## orthorhombic Zr3CuO (space group Cmcm)
r2SCAN results
resistivity at 300 K (a): 50 μΩ cm
resistivity at 300 K (b): 180 μΩ cm
resistivity at 300 K (c): 140 μΩ cm

## BaSr2TiO5 (space group Immm)
r2SCAN results
electronic permittivity: 4.30
ionic permittivity: 43.4
refractive index: 2.07
birefringence: 0.075
reflectance below the gap: 0.122
electronic polarisability: 17.0 Å³ per formula unit

## orthorhombic Mg2GeSiN4 (space group Pmn21)
r2SCAN results
mean phonon frequency (Mg): 349 cm-1
mean phonon frequency (Ge): 276 cm-1
mean phonon frequency (Si): 515 cm-1
mean phonon frequency (N): 603 cm-1

## monoclinic Li2HfO3 (space group C2/c)
r2SCAN results
static dielectric constant: 28.6

## monoclinic NaLiNi(PO4)F (space group P21/c), at a temperature of 300 K
r2SCAN+U results
frequency below which heat is carried (50%): 64 cm-1
frequency below which heat is carried (90%): 199 cm-1

## orthorhombic YMgInS4 (space group Imma)
r2SCAN+SOC results
remark: The undoped crystal's own electrons and holes change the coefficient by 10 μV/K or more up to 10¹⁸ per cm³ at 900 K, and the second set's often at heavier doping and lower temperature too. Those values hang on the gap, and on giving electrons and holes the same relaxation time. r2SCAN usually makes a gap too narrow. HSE06 gives these bands a gap of 1.69 eV
undoped Seebeck coefficient (600 K): -701 μV/K
undoped Seebeck coefficient (900 K): -466 μV/K

## rhombohedral Al3O3(PO4) (space group R3m), valence-band holes
r2SCAN+SOC results
Seebeck coefficient at 600 K (doping 1e+18 per cm³): 816 μV/K
Seebeck coefficient at 600 K (doping 1e+19 per cm³): 618 μV/K
Seebeck coefficient at 600 K (doping 1e+20 per cm³): 420 μV/K
Seebeck coefficient at 600 K (doping 1e+21 per cm³): 226 μV/K

## Lu3TaO7 (space group C2221), electrons
r2SCAN+SOC results
highest power factor over relaxation time (300 K): 10 ×10¹⁰ W/(m K² s)
highest power factor over relaxation time (600 K): 21 ×10¹⁰ W/(m K² s)
highest power factor over relaxation time (900 K): 24 ×10¹⁰ W/(m K² s)